Calculated properties

Calculations on the LuVO4(110) (I41/amd)/BaS(100) (Fm-3m) heterointerface with r2SCAN+rVV10 with HSE06 band edges yield a valence offset (film less substrate) of -2.67 eV and a conduction offset (film less substrate) of -1.32 eV. Calculations on TiN(100) (Fm-3m) deposited on NaI(100) (Fm-3m), lattice match 2 with r2SCAN+rVV10 yield a shortest distance across of 3.34 Å and an interface dipole of 0.167 eV. With r2SCAN+rVV10 with HSE06 band edges, we obtain for the LaOF(100) (P4/nmm)/CuInSe2(110) (I-42d) heterointerface a valence offset (film less substrate) of -2.70 eV and a conduction offset (film less substrate) of 2.95 eV. Calculations on Si0.90625Sn0.09375/Si0.59375Ge0.34375Sn0.0625 on Si0.90625Sn0.09375(110) with HSE06+SOC yield an electron barrier from the first layer into the second of 0.132 eV, a hole barrier from the first layer into the second of -0.165 eV and a calculated second layer's gap of 0.828 eV. Calculations on I-42d ZnSnP2(110) on Pm-3m RbCaF3(110) with r2SCAN+rVV10 with HSE06 band edges yield a valence offset (film less substrate) of 5.24 eV and a conduction offset (film less substrate) of -1.76 eV. With r2SCAN+rVV10, we obtain for CuInTe2(110) (I-42d) deposited on Cu2O(110) (Pn-3m) a shortest distance across of 2.06 Å. With HSE06+SOC, we obtain for Si0.625Ge0.375/Si0.78125Ge0.125Sn0.09375 on Si0.5Ge0.5(110) an electron barrier from the first layer into the second of -0.126 eV, a hole barrier from the first layer into the second of -0.0726 eV, a calculated first layer's gap of 1.00 eV and a calculated second layer's gap of 0.805 eV. With r2SCAN+rVV10, we obtain for Pd(100) (Fm-3m) deposited on LaSF(001) (P4/nmm) (remark: this method failed a lab check: work of separation) a work of separation of 2.22 J/m². Calculations on Sn(101) (I41/amd) deposited on MgB7(011) (Imma) with r2SCAN+rVV10 yield a shortest distance across of 2.38 Å and an interface dipole of -1.09 eV. With r2SCAN+rVV10, we obtain for P63/mmc Ti(10-10) on P63/mmc Ti3Al(10-10) a work of separation of 4.86 J/m², a shortest distance across of 2.85 Å and a contact potential of 0.341 eV. Calculations on WS2 on ZrSSe with r2SCAN+rVV10 yield a binding energy of 15.8 meV/Å², a spacing of 3.36 Å and an interface dipole of -0.0675 eV. Calculations on the WC(10-10) (P-6m2)/GeTe(11-20) (R3m) interface with r2SCAN+rVV10 with HSE06 band edges (remark: this method failed a lab check: a barrier's change between two metals on one substrate) yield an electron barrier of 0.784 eV.